crystal  method  remark  ΔH_diss(298 K) of the bond [kJ mol⁻¹]
the gas-phase reaction CoMe(CO)4 → Co(CO)4 + Me  ωB97M(2)//PBE0-D3(BJ)  far from the other functionals  231.1